First-principles data

- HRhS2 [Pmn21], two-dimensional (2D) nanosheet, 3 layers: DFT (LDA) cleavage energy 0.37 J m-2
- CuPd [R-3m], neutral vacant Pd site, 32-atom cell: hybrid DFT (HSE06) electronic density of states near the Fermi level (within about 0.4 eV) 0.292 states/eV per atom
- TiTaNbMo5 [Immm]: DFT-PBEsol electronic density of states near the Fermi level (within about 0.4 eV) 0.786 states/eV per atom, enthalpy of mixing ΔH_mix from the I4/mmm end members TiTa2Mo5 and TiNb2Mo5 0.203 meV per atom
- ZrHf2S3Se3 [P31m], two-dimensional (2D) nanosheet, 2 layers: HSE06+D3 (remark: doubtful: the run may have ended in a false, metastable or unconverged electronic or spin state) computed E_g (direct) 2.264 eV
- Ni2CoSr [R-3m], (11-20) facet, 6.0 Å film: DFT (r2SCAN) net magnetization 0.77 μB/atom
- Ra2PbTeO6 [Fm-3m]: hybrid DFT (HSE06) enthalpy of formation -1.85 eV/atom
- SrB2MnO6 [R-3], neutral vacant Sr site, 40-atom cell: DFT (r2SCAN) mean radial displacement of the defect's first coordination shell (positive outward) 0.065 Å, displacement d_max of the most displaced host atom 0.069 Å
- In4GaAl3Sb8 [R3m], neutral Ga-on-In antisite (site 1 of 2), 32-atom cell, from the pure elements: hybrid DFT (HSE06) (remark: doubtful: it includes the strain energy of another functional's geometry) formation energy -0.04 eV
- Ti2FeAl3 [P63/mmc]: DFT (r2SCAN) electronic density of states near the Fermi level (within about 0.4 eV) 0.758 states/eV per atom, spin polarization near the Fermi level -0.49 %, largest on-site spin moment 1.957 Bohr magnetons
- AlNiTi2 [I4/mmm], (100) facet, 10.3 Å film: DFT-PBEsol surface formation energy 1.97 J m-2
- VMnTlCl6 [P312], (11-20) facet, 6.3 Å film: DFT (r2SCAN) (remark: doubtful: the reference from which the result counts may be unsound) surface formation energy 0.13 J m-2
- Zn4Ga6AlIn5 [C2/m]: DFT-PBEsol (remark: doubtful: the cell and its end members may not have kept one structure) enthalpy of mixing ΔH_mix from the Immm end members Zn2Ga3Al3 and Zn2Ga3In3 20.41 meV per atom
- Ni3Pd2Pt2Fe3 [P4mm]: PBEsol+DMFT max. long-lived d moment (PM state) 2.752 Bohr magnetons, max. d-shell μ_inst 2.915 Bohr magnetons
- AlPt4Sr2Ge3 [P-4m2], neutral vacant Pt site (site 1 of 3), 30-atom cell, from the pure elements: DFT-PBEsol formation energy 1.27 eV
- CdVI4, neutral vacant vanadium site in a sheet, 36-atom cell: hybrid DFT (HSE06) ionization energy 6.39 eV
- MoZr2Si2 [P4/mbm]: PET-MAD-S 1.6 (machine-learned potential) elastic tensor component C44 111.7 GPa, maximum phonon frequency at Γ (simulation cell) 427.1 cm^-1, Poisson's ratio ν_H in the Hill approximation 0.206, speed of sound (longitudinal, polycrystalline) 6.904 km/s, transverse sound velocity v_t of the polycrystalline aggregate 4.201 km/s, Θ_D (elastic) 536.9 K